First-principles data

RaCuCmS3 (space group Cmcm); r2SCAN+rVV10; electron effective mass: 0.59 mₑ